DFT-HSE06 gives Sr2Bi2O2Se3 [C2/m, No. 12] a mean separation ⟨d⟩ between strontium and its 3 closest neighbors of 2.475 angstrom.
DFT-PBEsol predicts that SrCa3N2Br2 [Pm, No. 6] has a mean separation ⟨d⟩ between strontium and its 3 closest neighbors of 2.564 angstrom and a mean separation ⟨d⟩ between calcium and its 3 closest neighbors of 2.457 angstrom.
DFT-r2SCAN predicts that Sr2ZnO2Br2 [C2/m] has a mean separation ⟨d⟩ between strontium and its 3 closest neighbors of 2.440 angstrom.